Computed values

- La3IrPd2 (space group Cmmm): r²SCAN (ρλ)_max (worst transport axis) 19.5 ×10⁻¹⁶ Ω m²
- Mn<sub>2</sub>Al<sub>3</sub>Si<sub>2</sub> (space group Cm, no. 8): r²SCAN (ρλ)_max (worst transport axis) 73.9 ×10⁻¹⁶ Ω m²
- La<sub>8</sub>Bi<sub>3</sub>SbTe<sub>4</sub> (space group R-3m, no. 166): r2SCAN+rVV10 (ρλ)_max (worst transport axis) 25.5 ×10⁻¹⁶ Ω m²
- ScMg2Sn (space group P4/mmm): r²SCAN (ρλ)_max (worst transport axis) 18.0 ×10⁻¹⁶ Ω m²
- SrRhZn<sub>2</sub> (space group R-3m, no. 166): r²SCAN (ρλ)_max (worst transport axis) 54.0 ×10⁻¹⁶ Ω m²
- CoRh<sub>2</sub>Pt<sub>6</sub> (space group Fmmm, no. 69): r²SCAN (ρλ)_max (worst transport axis) 7.53 ×10⁻¹⁶ Ω m², degree of transport spin polarisation 16 %
- ScPdZn<sub>2</sub> (space group Cmcm, no. 63): r²SCAN (ρλ)_max (worst transport axis) 23.5 ×10⁻¹⁶ Ω m²
- Ca<sub>2</sub>MgAg<sub>5</sub> (space group I4/mmm, no. 139): r²SCAN (ρλ)_max (worst transport axis) 14.6 ×10⁻¹⁶ Ω m²